DFT results

B on C's site with added H near the interface of SiO2 on the polar faces of 4H-SiC, 6.4 Å into the 4H-SiC from interface 1, the Si face, (0001), of 4H-SiC against SiO2
functional: HSE06
remark: one site in one model; one charge is only metastable; this method missed its lab check
E(0/-1) − E<sub>V</sub> in terms of the 4H-SiC valence band edge: 3.49 eV